compound & space group & case & method & remark & result \\
\hline
baddeleyite (ZrO$_{2}$) & - & substitutional Ag impurity at the Zr site & HSE06 hybrid DFT & less sure for a partly filled d or f shell; the host's gap may be too narrow & transition level (−1/+1) above E$_{v}$ 1.38 eV; transition level (−1/+1) below E$_{c}$ 3.91 eV \\
zincblende GaAs & - & substitutional Pd impurity at the Ga site, M$_{tot}$ = 2 μ_B at q = -1, M$_{tot}$ = 1 μ_B at q = -2 & DD-r2SCAN & the spin is unsure & double acceptor level (−2/−1) above E$_{v}$ 1.13 eV; double acceptor level (−2/−1) below E$_{c}$ 0.22 eV \\
θ-Al2O3 & C2/m & N on O's site, on the O site with 3 Al neighbours at a mean 1.79 Å, net spin 0 μB at charge +1 and 1 μB at charge 0 & HSE06 hybrid DFT & - & donor level (0/+1) above E$_{v}$ 1.31 eV; donor level (0/+1) below E$_{c}$ 5.27 eV \\
β-Ga$_{2}$O$_{3}$ & - & substitutional Br impurity at the O site, 3-fold Ga-coordinated O site, mean distance 1.91 Å, total magnetic moment 1 μB for q = +2 and 0 μB for q = +1 & HISS & one charge is never the lowest (negative U); this method missed its lab check & double donor level (+1/+2) above E$_{v}$ 0.74 eV; double donor level (+1/+2) below E$_{c}$ 4.65 eV \\
GaAl$_{7}$N$_{8}$ & Cm & substitutional Re impurity at the Al site, ordered-alloy cell, site 4b, N coordination number 4, mean interatomic distance to these N atoms 1.89 Å & r2SCAN with HSE06 band edges & spin-orbit coupling matters here, and is left out; less sure for a partly filled d or f shell; the host's gap may be too narrow & double acceptor level (−2/−1) above E$_{v}$ 4.89 eV; double acceptor level (−2/−1) below E$_{c}$ 0.33 eV \\
Aurivillius-phase SrBi2Ta2O9 & Cmc21 & In on Bi's site & HSE06 hybrid DFT & a lower state may be missing; the host's gap is unsure & transition level (−2/0) above E$_{v}$ 3.36 eV; transition level (−2/0) below E$_{c}$ 0.40 eV \\
MgO & Fm$\bar{3}$m & substitutional B impurity at the Mg site next to a substitutional Sc impurity at the Mg site, minimum-energy configuration at every charge state & DD-r2SCAN & not checked against measurements & double donor level (+1/+2) above E$_{v}$ 6.38 eV; pressure coefficient of ε(+2/+1) − E$_{V}$ -13 meV/GPa; pressure derivative of the (+2/+1) level depth below the conduction-band minimum 78 meV/GPa \\
monoclinic HfO$_{2}$ & P2$_{1}$/c & substitutional Mg impurity at the Hf site next to a substitutional Y impurity at the Hf site, minimum-energy configuration at every charge state & r2SCAN meta-GGA & the pair may not be bound; its two charges lie on unlike sites or axes; not checked against measurements & transition level (−3/−1) above E$_{v}$ 0.76 eV; pressure coefficient of ε(-1/-3) − E$_{V}$ 10 meV/GPa; pressure derivative of the (-1/-3) level depth below the conduction-band minimum -5 meV/GPa \\
one additional Co atom in an sp²-bonded amorphous BN network & - & averaged over cells with only the lowest-energy site of each counted & r2SCAN+rVV10 on r2SCAN geometries & not checked against measurements; the glass is a bond-switching model & double donor level (+1/+2) above E$_{v}$ 0.61 eV \\
Si2CN4 & Aea2 & Ti on C's site & HSE06 hybrid DFT & less sure for a partly filled d or f shell; the host's gap may be too narrow; this method missed its lab check & donor level (0/+1) above E$_{v}$ 1.50 eV; donor level (0/+1) below E$_{c}$ 4.28 eV \\
GaAlSb$_{2}$ & P$\bar{4}$m2 & substitutional Ti impurity at the Ga site, ordered alloy & r2SCAN+rVV10 with HSE06 band edges & spin-orbit coupling matters here, and is left out; less sure for a partly filled d or f shell; this method missed its lab check & donor level (0/+1) above E$_{v}$ 0.29 eV; donor level (0/+1) below E$_{c}$ 0.80 eV; acceptor level (−1/0) above E$_{v}$ 0.85 eV; acceptor level (−1/0) below E$_{c}$ 0.24 eV \\
Zn$_{4}$SeS$_{3}$ & P$\bar{4}$3m & substitutional Bi impurity at the Zn site, ordered alloy & r2SCAN with HSE06 band edges + a polaron self-interaction correction & spin-orbit coupling matters here, and is left out; the host's gap may be too narrow & donor level (0/+1) above E$_{v}$ 2.08 eV; donor level (0/+1) below E$_{c}$ 0.95 eV \\
luzonite Ga$_{3}$AlAs$_{4}$ & - & Fe at an interstitial site, ordered alloy & HSE06 hybrid DFT & a lower state may be missing; less sure for a partly filled d or f shell; this method missed its lab check & donor level (0/+1) above E$_{v}$ 1.59 eV; donor level (0/+1) below E$_{c}$ 0.08 eV \\
Al_Se point defect in suspended monolayer 1T-PtSe$_{2}$ & - & - & r2SCAN+rVV10 with spin–orbit coupling & such values missed their lab check & donor level (0/+1) above E$_{v}$ -0.04 eV; donor level (0/+1) below E$_{c}$ 1.44 eV; (+1/0) charge transition level relative to the vacuum level -5.80 eV; acceptor level (−1/0) above E$_{v}$ 0.75 eV; acceptor level (−1/0) below E$_{c}$ 0.65 eV; (0/-1) charge transition level relative to the vacuum level -5.00 eV \\
zincblende GaSb & F$\bar{4}$3m & antisite Sb on the Ga sublattice, M$_{tot}$ = 0 μ_B at q = +2, M$_{tot}$ = 1 μ_B at q = +1 & HISS & this method missed its lab check & double donor level (+1/+2) above E$_{v}$ 0.52 eV; double donor level (+1/+2) below E$_{c}$ 0.56 eV \\
substitutional Ta at the Mo site in a freestanding 2H-MoS$_{2}$ monolayer under a compressive biaxial strain of 2% & - & - & dielectric-dependent range-separated hybrid r2SCAN & depends on the cell's size; a charge is only barely stable; such values missed their lab check & donor level (0/+1) above E$_{v}$ 0.09 eV; donor level (0/+1) below E$_{c}$ 2.93 eV; (+1/0) charge transition level relative to the vacuum level -6.49 eV \\
HfZrO$_{4}$ & Pc & substitutional Sc impurity at the Hf site, M$_{tot}$ = 1 μ_B at q = 0, M$_{tot}$ = 0 μ_B at q = -1 & r2SCAN meta-GGA & the same atoms are lower as another defect; the host itself traps this carrier about as well; this method missed its lab check & acceptor level (−1/0) above E$_{v}$ 0.10 eV; acceptor level (−1/0) below E$_{c}$ 4.37 eV \\
hexagonal La2O3 & P-3m1 & Zr on La's site next to a vacancy of O, in its lowest form at each charge & HSE06 hybrid DFT & its two charges lie on unlike sites or axes; not checked against measurements & double donor level (+1/+2) above E$_{v}$ 4.14 eV; pressure coefficient of ε(+2/+1) − E$_{V}$ 28 meV/GPa; pressure derivative of the (+2/+1) level depth below the conduction-band minimum -23 meV/GPa \\
wurtzite GaN & P63mc & Li on Ga's site next to Mg on Ga's site, in its lowest form at each charge & r2SCAN meta-GGA & the pair may not be bound; not checked against measurements & double acceptor level (−2/−1) above E$_{v}$ 0.66 eV; pressure coefficient of ε(-1/-2) − E$_{V}$ 1 meV/GPa; pressure derivative of the (-1/-2) level depth below the conduction-band minimum 35 meV/GPa \\
freestanding 1T-ZrS$_{2}$ monolayer with one O adatom & - & - & HSE06 hybrid DFT & the same atoms are lower as another defect; a charge is only barely stable; such values missed their lab check & donor level (0/+1) above E$_{v}$ 0.22 eV; donor level (0/+1) below E$_{c}$ 1.84 eV; (+1/0) charge transition level relative to the vacuum level -6.89 eV \\
alpha-quartz SiO2 & P3221 & S on O's site next to Zr on Si's site, net spin 0 μB at charge +2 and 1 μB at charge +1, in a metastable form at charge +2 & HISS & it has rearranged away from the named sites; this method missed its lab check & double donor level (+1/+2) above E$_{v}$ 1.45 eV; double donor level (+1/+2) below E$_{c}$ 7.53 eV \\
diamond (C) & - & Al substitutional next to an Al substitutional, minimum-energy configuration at every charge state & r2SCAN meta-GGA & - & donor level (0/+1) above E$_{v}$ 0.21 eV; pressure coefficient of ε(+1/0) − E$_{V}$ 2 meV/GPa; pressure derivative of the (+1/0) level depth below the conduction-band minimum 4 meV/GPa \\
beta-Si3N4 & P63/m & O on N's site next to a vacancy of N, on the N site with 3 Si neighbours at a mean 1.73 Å and the N site with 3 Si neighbours at a mean 1.74 Å, net spin 1 μB at charge -1 and 0 μB at charge -2 & HISS & this method missed its lab check & double acceptor level (−2/−1) above E$_{v}$ 4.86 eV; double acceptor level (−2/−1) below E$_{c}$ 1.77 eV \\
diamond cubic Si & Fd$\bar{3}$m & As substitutional next to Cl at an interstitial site, M$_{tot}$ = 0 μ_B at q = +2, M$_{tot}$ = 1 μ_B at q = +1 & HSE06 hybrid DFT & one charge is never the lowest (negative U); the pair isn't bound at some charges & double donor level (+1/+2) above E$_{v}$ 0.60 eV; double donor level (+1/+2) below E$_{c}$ 0.54 eV \\